Na3CeRh2Se6 (space group C2/m)
functional: r2SCAN
magnetization: 0.043 T
spin polarisation P(EF): 83 %

Sr4GeSi (space group R-3m)
functional: r2SCAN shifted to the HSE06 gap
zero-frequency electronic refractive index: 3.15
high-frequency relative permittivity: 9.93
real part of the complex refractive index at 589 nm: 3.88
Δn (long-wavelength limit): 0.000
birefringence Δn at 589 nm: 0.005
direct-transition absorption onset at α = 1 × 10⁴ cm⁻¹: 0.77 eV

Li2MgCoCl6 (space group R3)
functional: r2SCAN+U
ΔHf: -1.8 eV/atom

Ti2AuN (space group Cmcm)
functional: r2SCAN
ΔHf: -1.3 eV/atom

BaCaLa (space group P4/nmm)
functional: r2SCAN
N_5d(EF) of Ba in states/(eV·Ba atom): 1.13
N_3d(EF) of Ca in states/(eV·Ca atom): 0.46
N_5d(EF) of La in states/(eV·La atom): 0.82
N_4f(EF) of La in states/(eV·La atom): 0.067

AuHf4N2S (space group P-6m2)
functional: r2SCAN
maximum ρλ over the transport axes: 36.7 ×10⁻¹⁶ Ω m²

Zr5TaRh6 (space group C2/m)
functional: r2SCAN
remark: metallic, and in good metals electrons carry most of the heat
ratio of bulk modulus to shear modulus: 3.16
longitudinal acoustic velocity: 5.15 km/s
transverse sound velocity: 2.43 km/s
Debye sound velocity vD: 2.74 km/s
Debye temperature: 312 K
glass limit of κ_lat: 0.82 W m⁻¹ K⁻¹

RaPdF4 (space group Cmc21)
functional: r2SCAN
total magnetic moment per atom: 0.0 Bohr magnetons per atom

C36H30As2N2O4Pd (space group P-1)
functional: r2SCAN+rVV10
electron effective mass: 7.70 m₀

CsErHgS3 (space group Cmcm)
functional: HSE06
remark: 4f levels left out
theoretical Eg^dir: 3.06 eV
theoretical fundamental gap including spin–orbit effects: 3.04 eV
theoretical direct band gap with SOC: 3.04 eV

C8H12N2O3 (space group P-1)
functional: r2SCAN+rVV10
effective mass mn* for electrons 8° away from the a axis: 3.4 m₀
effective electron mass at 8° to the b* axis: 19 m₀

LaMnRuC2 (space group I-4m2)
functional: r2SCAN
compression modulus: 147 GPa